Calculated properties

Calculations on an O vacancy near the interface of amorphous SiO2 on amorphous InGaZnO4 (model 2) (4.2 Å into the amorphous InGaZnO4 from interface 1, at a site bonded to 3 Ga) with HISS (remark: one site in one model; a metastable level in HSE06; the glass itself may hold the carrier; the same calculation in HSE06 missed its lab check) yield a transition level above valence band of amorphous InGaZnO4 (+1/0) of 2.86 eV.
With r2SCAN meta-GGA, we obtain for H interstitial near the amorphous Al₂O₃/amorphous InGaZnO₄ interface (d = 1.7 Å from interface 2 into a-InGaZnO₄, bonding: 1 O (q = +1), 1 In (q = -1)) (remark: one site in one model; one charge is only metastable; the glass itself may hold the carrier; the same calculation in HSE06 missed its lab check) a transition level above valence band of amorphous InGaZnO4 (+1/-1) of 2.38 eV.